{"compound": "Ba₂CuAuSb₂", "space_group": "P-6m2", "system": "Mössbauer signal from 121Sb nuclei", "method": "r2SCAN+rVV10", "mean IS (vs. InSb) [mm/s]": 1.38}
{"compound": "WSb2O6", "space_group": "P-1", "system": "121Sb Mössbauer spectrum", "method": "r2SCAN", "mean IS (vs. InSb) [mm/s]": -4.71}
{"compound": "USb₂ (uranium diantimonide)", "space_group": "P4/nmm", "system": "Mössbauer signal from 121Sb nuclei", "method": "r2SCAN+rVV10", "mean IS (vs. InSb) [mm/s]": -0.15}
{"compound": "Sb₂TeI", "space_group": "R-3m", "system": "Mössbauer signal from 121Sb nuclei", "method": "r2SCAN+rVV10", "mean IS (vs. InSb) [mm/s]": -4.92}
{"compound": "LaAg2Sb2", "space_group": "Cmcm", "system": "121Sb Mössbauer spectrum", "method": "r2SCAN+rVV10", "mean IS (vs. InSb) [mm/s]": -0.19}
{"compound": "ZrTi₃Sb₂As₂", "space_group": "P3m1", "system": "Mössbauer signal from 121Sb nuclei", "method": "r2SCAN", "mean IS (vs. InSb) [mm/s]": 1.14}
{"compound": "Ca₁₁Zn₆Sb₁₂", "space_group": "C2/m", "system": "Mössbauer signal from 121Sb nuclei", "method": "r2SCAN+rVV10", "mean IS (vs. InSb) [mm/s]": 1.11}
{"compound": "GeSb₃Se₆", "space_group": "R3", "system": "Mössbauer signal from 121Sb nuclei", "method": "r2SCAN+rVV10", "mean IS (vs. InSb) [mm/s]": -4.71}